- thortveitite-type In2O7Si2: PBE0@PBE calculated electronic band gap 5.47 eV